Computed values

Calculations on Co6MoTi [P4/mmm] with DFT-PBEsol yield a theoretical VBM–CBM gap of 0.0 eV.
Calculations on SnCd4SiO8 [I-4] with RPBE yield a theoretical min. direct gap of 1.165 eV.